{"compound": "intermetallic SrTh3Bi4", "space_group": "Cmmm", "method": "r²SCAN", "heat of formation [eV per atom]": -0.89}